At the r2SCAN+rVV10 level, triclinic C₁₂H₈AgN₃O₃S (#2) shows a mean Bader charge (Ag) of 0.66 e, a mean Bader charge (C) of 0.14 e, a mean Bader charge (O) of -0.58 e, a mean Bader charge (N) of -0.57 e, a mean Bader charge (H) of 0.09 e and a mean Bader charge (S) of 0.35 e.

According to r2SCAN+rVV10, trigonal ordered NbTe₁.₅S₀.₅ (#156) has a mean Bader charge (Nb) of 1.33 e, a mean Bader charge (Te) of -0.56 e and a mean Bader charge (S) of -0.98 e.

At the r²SCAN level, orthorhombic Sr₂PtGe₃ (#25) shows a mean Bader charge (Sr) of 1.42 e, a mean Bader charge (Pt) of -1.32 e and a mean Bader charge (Ge) of -0.51 e.

According to r2SCAN+rVV10, monoclinic K₃La₂AcSe₆ (#12) has a mean Bader charge (K) of 0.80 e, a mean Bader charge (La) of 1.86 e, a mean Bader charge (Ac) of 2.00 e and a mean Bader charge (Se) of -1.35 e.

At the r2SCAN+U level, triclinic Cr₂Ti₅O₁₃ (#2) shows a mean Bader charge (Cr) of 1.88 e, a mean Bader charge (Ti) of 2.41 e and a mean Bader charge (O) of -1.22 e.

According to r²SCAN, tetragonal Sr₂Rh₄AuSb₃ (#115) has a mean Bader charge (Sr) of 1.43 e, a mean Bader charge (Rh) of -0.64 e, a mean Bader charge (Au) of -0.53 e and a mean Bader charge (Sb) of 0.07 e.

According to r2SCAN+rVV10, monoclinic LuScO₂I₂ (#12) has a mean Bader charge (Lu) of 2.11 e, a mean Bader charge (Sc) of 2.03 e, a mean Bader charge (O) of -1.39 e and a mean Bader charge (I) of -0.67 e.

At the r²SCAN level, rhombohedral V₂AuC (#166) shows a mean Bader charge (V) of 1.34 e, a mean Bader charge (Au) of -0.86 e and a mean Bader charge (C) of -1.83 e.

At the r2SCAN+U level, YFe3(BO3)4 (P3121) shows a mean Bader charge (Y) of 2.33 e, a mean Bader charge (Fe) of 2.02 e, a mean Bader charge (B) of 2.42 e and a mean Bader charge (O) of -1.51 e.

According to r²SCAN, monoclinic Tl₂MgF₈ (#12) has a mean Bader charge (Tl) of 2.00 e, a mean Bader charge (Mg) of 1.80 e and a mean Bader charge (F) of -0.73 e.

At the r²SCAN level, monoclinic Nb₂V₄Ge₃C₃ (#15) shows a mean Bader charge (Nb) of 1.43 e, a mean Bader charge (V) of 1.26 e, a mean Bader charge (Ge) of -0.82 e and a mean Bader charge (C) of -1.82 e.

According to r²SCAN, rhombohedral Lu₆WO₁₂ (#148) has a mean Bader charge (Lu) of 2.21 e, a mean Bader charge (W) of 3.17 e and a mean Bader charge (O) of -1.37 e.

According to r²SCAN, triclinic Pb₃Yb₄O₁₂ (#2) has a mean Bader charge (Pb) of 2.13 e, a mean Bader charge (Yb) of 2.17 e and a mean Bader charge (O) of -1.26 e.

At the r²SCAN level, orthorhombic ScOsH₅ (#63) shows a mean Bader charge (Sc) of 1.87 e, a mean Bader charge (Os) of 0.12 e and a mean Bader charge (H) of -0.40 e.

At the r²SCAN level, orthorhombic ZrTa₂C₃ (#71) shows a mean Bader charge (Zr) of 1.97 e, a mean Bader charge (Ta) of 2.01 e and a mean Bader charge (C) of -2.00 e.

According to r²SCAN, orthorhombic (H₃O)LiSO₄ (#33) has a mean Bader charge (Li) of 0.91 e, a mean Bader charge (H) of 0.68 e, a mean Bader charge (S) of 4.10 e and a mean Bader charge (O) of -1.41 e.